Relaxed structures from a DFT study of TaF4 adsorbed on Al-terminated Al3Ta(110) precovered with 2.9 C2H5 per nm²

They can include metastable forms and reference structures, such as a clean host or a free molecule. Learned potentials proposed many of the starting structures, and made any amorphous part.

A slab (Al66C8F4H20Ta19), relaxed in rev-vdW-DF2 with the first 48 atoms held:
117
Lattice="10.8783 0 0 -2.7196 12.8247 0 0 0 25" pbc="T T F"
Al 1.36 2.138 6
Al 4.079 2.138 6
Al 6.799 2.138 6
Al 9.518 2.138 6
Al -1.36 6.412 6
Al 1.36 6.412 6
Al 4.079 6.412 6
Al 6.799 6.412 6
Al -1.36 10.687 6
Al 1.36 10.687 6
Al 4.079 10.687 6
Al 6.799 10.687 6
Al 0 0 7.36
Ta 2.72 0 7.36
Al 5.439 0 7.36
Ta 8.159 0 7.36
Ta 0 4.275 7.36
Al 2.72 4.275 7.36
Ta 5.439 4.275 7.36
Al 8.159 4.275 7.36
Al 0 8.55 7.36
Ta 2.72 8.55 7.36
Al 5.439 8.55 7.36
Ta 8.159 8.55 7.36
Al 1.36 2.138 8.72
Al 4.079 2.138 8.72
Al 6.799 2.138 8.72
Al 9.518 2.138 8.72
Al -1.36 6.412 8.72
Al 1.36 6.412 8.72
Al 4.079 6.412 8.72
Al 6.799 6.412 8.72
Al -1.36 10.687 8.72
Al 1.36 10.687 8.72
Al 4.079 10.687 8.72
Al 6.799 10.687 8.72
Ta 0 0 10.079
Al 2.72 0 10.079
Ta 5.439 0 10.079
Al 8.159 0 10.079
Al 0 4.275 10.079
Ta 2.72 4.275 10.079
Al 5.439 4.275 10.079
Ta 8.159 4.275 10.079
Ta 0 8.55 10.079
Al 2.72 8.55 10.079
Ta 5.439 8.55 10.079
Al 8.159 8.55 10.079
Al 4.08 2.138 11.377
Al 9.518 2.138 11.373
Al 1.344 6.411 11.407
Al 4.078 6.4 11.393
Al 9.51 6.418 11.372
Al 1.36 10.7 11.394
Al 4.096 10.688 11.407
Al 6.808 10.683 11.371
Al 1.36 2.133 11.498
Al 6.799 2.142 11.5
Al 6.797 6.398 11.485
Al -1.359 10.702 11.484
Ta 2.77 0.002 12.738
Ta 5.388 4.274 12.741
Ta 8.158 8.55 12.734
Ta -0.041 4.289 12.759
Ta 5.481 12.809 12.758
Ta 2.719 8.55 12.865
Al 0.062 0.019 13.008
Al 5.491 0.033 13.035
Al 2.669 4.237 13.04
Al 8.096 4.259 13.025
Al 5.48 8.47 12.964
Al -0.043 8.631 12.971
Al 4.084 2.136 13.972
Al 9.521 2.137 13.969
Al 9.468 6.433 13.957
Al 6.852 10.667 13.954
Al 4.127 6.326 14.064
Al 1.245 6.356 14.091
Al 4.195 10.743 14.093
Al 1.31 10.776 14.065
Al 6.82 6.349 14.35
Al -1.38 10.77 14.344
Al 1.362 2.117 14.373
Al 6.798 2.146 14.375
Ta 2.719 8.551 15.46
F 1.35 7.123 15.907
F 3.996 7.053 15.907
F 1.443 10.05 15.91
F 4.088 9.98 15.906
C 6.826 2.083 16.391
C 1.384 2.15 16.389
C 6.933 6.253 16.366
C -1.554 10.867 16.358
H 8.551 4.788 16.596
H 9.106 6.476 16.622
H -2.416 11.525 16.579
H 8.429 0.622 16.705
H 3.149 0.896 16.731
H 0.642 1.407 16.736
H 6.005 1.409 16.701
H 0.997 3.139 16.696
H 6.54 3.09 16.745
H 6.138 5.564 16.7
H 8.267 8.978 16.67
H -0.667 11.399 16.744
H 8.976 2.308 16.78
H 3.491 2.64 16.762
H 6.664 7.25 16.759
C 8.283 5.803 16.932
H -0.859 8.855 16.872
C 8.139 1.632 17.038
C 2.743 1.874 17.04
C -1.726 9.513 17.049
H 8.297 5.797 18.036
H 8.082 1.614 18.14
H 2.692 1.871 18.142
H -1.842 9.612 18.142

A slab (Al66C8F4H20Ta19), relaxed in rev-vdW-DF2 with the first 48 atoms held:
117
Lattice="10.8783 0 0 -2.7196 12.8247 0 0 0 25" pbc="T T F"
Al 1.36 2.138 6
Al 4.079 2.138 6
Al 6.799 2.138 6
Al 9.518 2.138 6
Al -1.36 6.412 6
Al 1.36 6.412 6
Al 4.079 6.412 6
Al 6.799 6.412 6
Al -1.36 10.687 6
Al 1.36 10.687 6
Al 4.079 10.687 6
Al 6.799 10.687 6
Al 0 0 7.36
Ta 2.72 0 7.36
Al 5.439 0 7.36
Ta 8.159 0 7.36
Ta 0 4.275 7.36
Al 2.72 4.275 7.36
Ta 5.439 4.275 7.36
Al 8.159 4.275 7.36
Al 0 8.55 7.36
Ta 2.72 8.55 7.36
Al 5.439 8.55 7.36
Ta 8.159 8.55 7.36
Al 1.36 2.138 8.72
Al 4.079 2.138 8.72
Al 6.799 2.138 8.72
Al 9.518 2.138 8.72
Al -1.36 6.412 8.72
Al 1.36 6.412 8.72
Al 4.079 6.412 8.72
Al 6.799 6.412 8.72
Al -1.36 10.687 8.72
Al 1.36 10.687 8.72
Al 4.079 10.687 8.72
Al 6.799 10.687 8.72
Ta 0 0 10.079
Al 2.72 0 10.079
Ta 5.439 0 10.079
Al 8.159 0 10.079
Al 0 4.275 10.079
Ta 2.72 4.275 10.079
Al 5.439 4.275 10.079
Ta 8.159 4.275 10.079
Ta 0 8.55 10.079
Al 2.72 8.55 10.079
Ta 5.439 8.55 10.079
Al 8.159 8.55 10.079
Al 4.079 2.137 11.378
Al 9.518 2.137 11.373
Al 1.343 6.411 11.407
Al 4.078 6.4 11.393
Al 9.51 6.418 11.371
Al 1.361 10.7 11.394
Al 4.096 10.688 11.407
Al 6.808 10.682 11.371
Al 1.359 2.133 11.498
Al 6.8 2.142 11.499
Al 6.797 6.398 11.485
Al -1.359 10.701 11.484
Ta 2.769 0.001 12.739
Ta 5.388 4.275 12.739
Ta 8.158 8.549 12.734
Ta -0.042 4.289 12.759
Ta 5.482 12.809 12.759
Ta 2.719 8.55 12.864
Al 0.062 0.018 13.006
Al 5.491 0.036 13.04
Al 2.668 4.238 13.04
Al 8.096 4.262 13.019
Al 5.48 8.47 12.964
Al -0.043 8.631 12.971
Al 4.08 2.135 13.971
Al 9.514 2.137 13.97
Al 9.468 6.434 13.958
Al 6.851 10.666 13.954
Al 4.126 6.326 14.063
Al 1.245 6.356 14.091
Al 4.195 10.744 14.093
Al 1.312 10.775 14.066
Al 6.82 6.348 14.349
Al -1.381 10.77 14.346
Al 1.359 2.119 14.372
Al 6.793 2.164 14.376
Ta 2.72 8.55 15.459
F 1.35 7.123 15.907
F 3.996 7.052 15.906
F 4.093 9.972 15.904
F 1.448 10.054 15.908
C 6.804 2.069 16.395
C 1.358 2.158 16.387
C 6.941 6.234 16.364
C -1.553 10.857 16.36
H 5.621 0.234 16.619
H 8.586 4.798 16.587
H 9.111 6.497 16.609
H -2.41 11.52 16.585
H 4.655 12.791 16.607
H 0.573 1.458 16.731
H 1.018 3.167 16.683
H 6.163 5.523 16.692
H 8.255 8.972 16.659
H 3.052 0.818 16.757
H 3.481 2.542 16.778
H 7.766 2.472 16.762
H 6.027 2.76 16.766
H 6.651 7.221 16.766
H -0.662 11.378 16.751
C 6.585 0.657 16.949
C 8.301 5.809 16.924
H -0.872 8.838 16.864
C -1.735 9.5 17.043
C 2.693 1.817 17.055
H 8.321 5.804 18.027
H 6.588 0.636 18.052
H -1.853 9.593 18.136
H 2.632 1.825 18.157

A slab (Al66C8F4H20Ta19), relaxed in rev-vdW-DF2 with the first 48 atoms held:
117
Lattice="10.8783 0 0 -2.7196 12.8247 0 0 0 25" pbc="T T F"
Al 1.36 2.138 6
Al 4.079 2.138 6
Al 6.799 2.138 6
Al 9.518 2.138 6
Al -1.36 6.412 6
Al 1.36 6.412 6
Al 4.079 6.412 6
Al 6.799 6.412 6
Al -1.36 10.687 6
Al 1.36 10.687 6
Al 4.079 10.687 6
Al 6.799 10.687 6
Al 0 0 7.36
Ta 2.72 0 7.36
Al 5.439 0 7.36
Ta 8.159 0 7.36
Ta 0 4.275 7.36
Al 2.72 4.275 7.36
Ta 5.439 4.275 7.36
Al 8.159 4.275 7.36
Al 0 8.55 7.36
Ta 2.72 8.55 7.36
Al 5.439 8.55 7.36
Ta 8.159 8.55 7.36
Al 1.36 2.138 8.72
Al 4.079 2.138 8.72
Al 6.799 2.138 8.72
Al 9.518 2.138 8.72
Al -1.36 6.412 8.72
Al 1.36 6.412 8.72
Al 4.079 6.412 8.72
Al 6.799 6.412 8.72
Al -1.36 10.687 8.72
Al 1.36 10.687 8.72
Al 4.079 10.687 8.72
Al 6.799 10.687 8.72
Ta 0 0 10.079
Al 2.72 0 10.079
Ta 5.439 0 10.079
Al 8.159 0 10.079
Al 0 4.275 10.079
Ta 2.72 4.275 10.079
Al 5.439 4.275 10.079
Ta 8.159 4.275 10.079
Ta 0 8.55 10.079
Al 2.72 8.55 10.079
Ta 5.439 8.55 10.079
Al 8.159 8.55 10.079
Al 4.075 2.139 11.38
Al 9.506 2.135 11.371
Al 1.351 6.401 11.405
Al 4.085 6.408 11.395
Al 9.513 6.409 11.37
Al -1.349 10.689 11.366
Al 1.365 10.695 11.403
Al 4.098 10.697 11.397
Al 1.348 2.13 11.494
Al 6.793 2.143 11.505
Al 6.799 6.411 11.488
Al 6.813 10.691 11.485
Ta 5.386 4.288 12.747
Ta 8.206 8.552 12.727
Ta -0.041 4.275 12.755
Ta 0.02 12.812 12.755
Ta 5.45 12.82 12.751
Al -0.002 8.542 12.923
Ta 2.727 8.551 12.862
Al 0.01 0.002 13.004
Al 5.468 0.041 13.05
Al 2.668 4.244 13.042
Al 8.094 4.269 13.021
Al 5.513 8.543 12.988
Al 4.076 2.15 13.979
Al 9.491 2.126 13.966
Al 9.481 6.425 13.954
Al -1.361 10.667 13.955
Al 1.25 6.336 14.099
Al 4.13 6.345 14.058
Al 1.289 10.755 14.083
Al 4.167 10.757 14.07
Al 6.868 10.697 14.336
Al 1.348 2.121 14.35
Al 6.782 2.174 14.379
Al 6.835 6.383 14.359
Ta 2.702 8.549 15.459
F 1.347 7.106 15.906
F 3.998 7.073 15.909
F 1.367 10.009 15.906
F 4.017 10.007 15.914
C 1.274 2.114 16.37
C 6.819 2.129 16.398
C 6.962 6.371 16.376
C 7.052 10.81 16.35
H 0.477 4.139 16.631
H 9.112 6.77 16.602
H -1.982 9.654 16.635
H -1.727 11.42 16.58
H 4.273 12.782 16.637
H 5.322 0.549 16.682
H 2.117 1.5 16.735
H 0.356 1.581 16.682
H 2.244 4.048 16.727
H 8.684 5.043 16.676
H 6.627 7.369 16.717
H 6.636 11.788 16.651
H 7.84 2.363 16.752
H 6.176 2.954 16.753
H 6.219 5.647 16.754
H 6.376 10.043 16.768
C 8.46 10.628 16.924
C 6.357 0.79 16.983
C 1.313 3.515 16.989
C 8.343 6.054 16.956
H 8.475 10.668 18.027
H 6.385 0.782 18.085
H 1.255 3.488 18.09
H 8.362 6.108 18.058

A slab (Al66C8F4H20Ta19), relaxed in rev-vdW-DF2 with the first 48 atoms held:
117
Lattice="10.8783 0 0 -2.7196 12.8247 0 0 0 25" pbc="T T F"
Al 1.36 2.138 6
Al 4.079 2.138 6
Al 6.799 2.138 6
Al 9.518 2.138 6
Al -1.36 6.412 6
Al 1.36 6.412 6
Al 4.079 6.412 6
Al 6.799 6.412 6
Al -1.36 10.687 6
Al 1.36 10.687 6
Al 4.079 10.687 6
Al 6.799 10.687 6
Al 0 0 7.36
Ta 2.72 0 7.36
Al 5.439 0 7.36
Ta 8.159 0 7.36
Ta 0 4.275 7.36
Al 2.72 4.275 7.36
Ta 5.439 4.275 7.36
Al 8.159 4.275 7.36
Al 0 8.55 7.36
Ta 2.72 8.55 7.36
Al 5.439 8.55 7.36
Ta 8.159 8.55 7.36
Al 1.36 2.138 8.72
Al 4.079 2.138 8.72
Al 6.799 2.138 8.72
Al 9.518 2.138 8.72
Al -1.36 6.412 8.72
Al 1.36 6.412 8.72
Al 4.079 6.412 8.72
Al 6.799 6.412 8.72
Al -1.36 10.687 8.72
Al 1.36 10.687 8.72
Al 4.079 10.687 8.72
Al 6.799 10.687 8.72
Ta 0 0 10.079
Al 2.72 0 10.079
Ta 5.439 0 10.079
Al 8.159 0 10.079
Al 0 4.275 10.079
Ta 2.72 4.275 10.079
Al 5.439 4.275 10.079
Ta 8.159 4.275 10.079
Ta 0 8.55 10.079
Al 2.72 8.55 10.079
Ta 5.439 8.55 10.079
Al 8.159 8.55 10.079
Al 1.362 2.136 11.372
Al 6.797 2.14 11.374
Al -1.352 6.414 11.366
Al 1.358 6.411 11.409
Al 4.092 6.396 11.397
Al 1.348 10.702 11.393
Al 4.081 10.689 11.405
Al 6.791 10.684 11.366
Al 4.079 2.138 11.502
Al 9.519 2.138 11.495
Al 6.81 6.398 11.482
Al -1.372 10.7 11.481
Ta 8.159 8.549 12.727
Ta -0.013 12.823 12.742
Ta 0.02 4.287 12.761
Ta 5.452 4.272 12.753
Ta 5.418 12.815 12.754
Ta 2.721 8.553 12.864
Al 5.413 0.036 13.031
Al 10.868 0.002 13.013
Al 8.171 4.272 13.008
Al 5.479 8.481 12.958
Al -0.039 8.625 12.958
Al 2.747 4.24 13.058
Al 1.369 2.125 13.969
Al 6.792 2.151 13.975
Al 9.51 6.44 13.957
Al 6.811 10.662 13.958
Al 4.158 6.333 14.078
Al 1.285 6.359 14.083
Al 4.163 10.747 14.076
Al 1.281 10.777 14.073
Al 9.518 2.13 14.343
Al 6.856 6.389 14.312
Al -1.416 10.713 14.317
Al 4.073 2.121 14.365
Ta 2.721 8.562 15.46
F 1.368 7.127 15.913
F 4.022 7.085 15.913
F 4.076 9.999 15.906
F 1.432 10.055 15.906
C 7.069 6.355 16.328
C -1.558 10.758 16.337
C 4.124 1.992 16.38
C 9.578 2.11 16.362
H 5.439 0.246 16.586
H 8.143 6.466 16.569
H 7.254 10.062 16.59
H 7.426 11.838 16.613
H 0.657 1.176 16.7
H 8.988 1.239 16.698
H 3.21 1.462 16.703
H 6.296 1.798 16.67
H 0.698 2.957 16.679
H 9.03 3.008 16.703
H 6.958 4.199 16.677
H 6.595 7.288 16.688
H -1.093 9.821 16.694
H -0.915 11.582 16.694
H 4.051 3.018 16.782
H 5.41 5.03 16.864
C 7.91 10.893 16.916
C 5.356 1.284 16.952
C 0.097 2.083 16.99
C 6.493 5.131 17.04
H 7.901 10.873 18.02
H 5.346 1.242 18.055
H 0.067 2.097 18.093
H 6.649 5.169 18.131

A slab (Al66C8H20Ta18), relaxed in rev-vdW-DF2 with the first 48 atoms held:
112
Lattice="10.8783 0 0 -2.7196 12.8247 0 0 0 25" pbc="T T F"
Al 1.36 2.138 6
Al 4.079 2.138 6
Al 6.799 2.138 6
Al 9.518 2.138 6
Al -1.36 6.412 6
Al 1.36 6.412 6
Al 4.079 6.412 6
Al 6.799 6.412 6
Al -1.36 10.687 6
Al 1.36 10.687 6
Al 4.079 10.687 6
Al 6.799 10.687 6
Al 0 0 7.36
Ta 2.72 0 7.36
Al 5.439 0 7.36
Ta 8.159 0 7.36
Ta 0 4.275 7.36
Al 2.72 4.275 7.36
Ta 5.439 4.275 7.36
Al 8.159 4.275 7.36
Al 0 8.55 7.36
Ta 2.72 8.55 7.36
Al 5.439 8.55 7.36
Ta 8.159 8.55 7.36
Al 1.36 2.138 8.72
Al 4.079 2.138 8.72
Al 6.799 2.138 8.72
Al 9.518 2.138 8.72
Al -1.36 6.412 8.72
Al 1.36 6.412 8.72
Al 4.079 6.412 8.72
Al 6.799 6.412 8.72
Al -1.36 10.687 8.72
Al 1.36 10.687 8.72
Al 4.079 10.687 8.72
Al 6.799 10.687 8.72
Ta 0 0 10.079
Al 2.72 0 10.079
Ta 5.439 0 10.079
Al 8.159 0 10.079
Al 0 4.275 10.079
Ta 2.72 4.275 10.079
Al 5.439 4.275 10.079
Ta 8.159 4.275 10.079
Ta 0 8.55 10.079
Al 2.72 8.55 10.079
Ta 5.439 8.55 10.079
Al 8.159 8.55 10.079
Al 4.08 2.138 11.372
Al 9.518 2.138 11.368
Al 1.349 6.415 11.412
Al 4.069 6.406 11.393
Al 9.507 6.422 11.392
Al 1.37 10.694 11.393
Al 4.09 10.685 11.412
Al 6.811 10.678 11.393
Al 1.357 2.128 11.489
Al 6.802 2.146 11.49
Al 6.791 6.408 11.496
Al -1.352 10.691 11.496
Ta 2.776 0.003 12.738
Ta 5.384 4.272 12.742
Ta -0.038 4.278 12.764
Ta 8.159 8.549 12.756
Ta 2.72 8.55 12.791
Ta 5.48 12.822 12.763
Al 5.492 0.051 12.988
Al 2.669 4.22 12.993
Al 8.098 4.288 13.023
Al 5.452 8.48 13.017
Al -0.014 8.624 13.024
Al -2.658 12.815 13.01
Al 4.084 2.135 13.963
Al 9.523 2.137 13.964
Al -1.365 6.448 14.005
Al 1.334 6.397 14.047
Al 4.046 6.365 14.01
Al 1.395 10.739 14.01
Al 4.108 10.702 14.05
Al 6.811 10.652 14.004
Al 1.366 2.115 14.359
Al 6.795 2.15 14.361
Al 6.775 6.378 14.369
Al -1.333 10.746 14.366
C 1.382 2.126 16.376
C 6.831 2.106 16.377
C 6.848 6.296 16.384
C -1.406 10.793 16.384
H 8.464 0.682 16.705
H 3.171 0.905 16.714
H 0.656 1.363 16.712
H 6.028 1.413 16.692
H 8.979 2.38 16.749
H 0.972 3.102 16.693
H 6.52 3.107 16.725
H 8.405 4.774 16.652
H 6.02 5.643 16.713
H 9.021 6.44 16.681
H 8.501 8.857 16.684
H -0.516 11.342 16.74
H -2.275 11.412 16.68
H 3.478 2.657 16.754
H 6.614 7.31 16.761
H -0.611 8.791 16.782
C 8.156 1.693 17.023
C 2.745 1.874 17.027
C 8.169 5.799 16.98
C -1.49 9.41 17.033
H 8.108 1.692 18.125
H 2.693 1.865 18.129
H 8.162 5.796 18.084
H -1.547 9.463 18.134
